[r2SCAN] Gd₃ZnAlS₇ (space group P6₃, hexagonal), at 600 K: lattice thermal conductivity = 0.84 W/(m K), isotopically pure lattice thermal conductivity = 0.85 W/(m K), lattice thermal conductivity in 100 nm grains = 0.75 W/(m K), lattice thermal diffusivity = 0.45 mm²/s, isochoric heat capacity = 1.88 MJ/(m³ K), heat capacity weighted anharmonic linewidth percent of frequency = 4.5
[r2SCAN+rVV10] SrYScTe₄ (space group P2/m, monoclinic), at 300 K: lattice thermal conductivity (a) = 3.6 W/(m K), lattice thermal conductivity (b) = 3.9 W/(m K), lattice thermal conductivity (c) = 2.3 W/(m K)
[r2SCAN] AgSbTeO₆ (space group P-31c, trigonal), at 300 K: lattice thermal conductivity (a) = 5.6 W/(m K), lattice thermal conductivity (b) = 5.6 W/(m K), lattice thermal conductivity (c) = 1.1 W/(m K)
[r2SCAN] LaTmO3 (space group Pnma), at 300 K: lattice thermal conductivity = 2.8 W/(m K), isotopically pure lattice thermal conductivity = 2.8 W/(m K), lattice thermal conductivity in 100 nm grains = 2.0 W/(m K), lattice thermal diffusivity = 1.2 mm²/s, isochoric heat capacity = 2.37 MJ/(m³ K), heat capacity weighted anharmonic linewidth percent of frequency = 4.2